First-principles data

Formula, Symmetry, Theory, Result
YPtZn4, "Cmcm, #63", r2SCAN, average Bader volume of Y 15.7 Å³; average Bader volume of Pt 23.1 Å³; average Bader volume of Zn 16.5 Å³
ScHCl, "R-3m, #166", r²SCAN+rVV10, average Bader volume of Sc 10.9 Å³; average Bader volume of H 8.5 Å³; average Bader volume of Cl 26.5 Å³
La2Ni3RhGe4, "P-4m2, #115", r2SCAN, average Bader volume of La 20.4 Å³; average Bader volume of Ni 14.6 Å³; average Bader volume of Rh 19.3 Å³; average Bader volume of Ge 17.5 Å³
Sc3Fe8Al, "R3m, #160", r2SCAN, average Bader volume of Sc 10.9 Å³; average Bader volume of Fe 15.5 Å³; average Bader volume of Al 13.9 Å³
TaFeB2, "Pnma, #62", r2SCAN, average Bader volume of Ta 11.8 Å³; average Bader volume of Fe 9.9 Å³; average Bader volume of B 8.5 Å³
Ag2Zn, "I4/mmm, #139", r2SCAN, average Bader volume of Ag 17.5 Å³; average Bader volume of Zn 13.3 Å³
La3CoSn7, "Amm2, #38", r2SCAN, average Bader volume of La 23.8 Å³; average Bader volume of Co 16.2 Å³; average Bader volume of Sn 29.5 Å³
Ba4TiRu3O12, "R-3m, #166", r2SCAN, average Bader volume of Ba 21.6 Å³; average Bader volume of Ti 7.0 Å³; average Bader volume of Ru 10.4 Å³; average Bader volume of O 12.1 Å³